Q: What does ωB97M-V//r2SCAN+rVV10 give for the reaction O-H* + Si2H6 → O-SiH2(SiH3)* + H2 on methylated amorphous SiO2 (a model of SiOCH), with 2.8 Si-CH3 and 1.4 OH per nm² (1.45 nm² cell) (remark: r2SCAN+rVV10 missed its lab check on barriers; one patch of a glass that a learned potential made; the slab may have a lower form)?
A: The activation barrier (from the adsorbed state) is 1.75 eV and the transition-state energy (relative to the separated reactants) is 1.27 eV.

Q: What does RPBE//r2SCAN+rVV10 give for the etch step (*Si)2(*SiF)SiF + HF(g) → (*Si)2SiF2 + *SiHF (HF breaking the Si-Si dimer bond; biaxially strained by -2%) on (100) silicon with a 2×1 dimer reconstruction and every dimer atom singly F-terminated (1.14 nm² slab model) (remark: r2SCAN+rVV10 missed its lab check on barriers)?
A: The activation barrier (from the adsorbed state) is 1.49 eV, the transition-state energy (relative to the separated reactants) is 1.53 eV, the reverse barrier is 2.30 eV and the overall barrier (largest rise from any state to a later one) is 1.53 eV.